DFT results

Q: What does DD-RSH-CAM give for Hf_In in ordered In0.25Al0.75As in P-43m (alloy with ordered site occupancies)?
A: The nearest-neighbour distance d_NN of Hf (neighbour: As), charge +1 is 2.59 Å and the off-center distance of the Hf dopant, charge state +1 is 0.02 Å.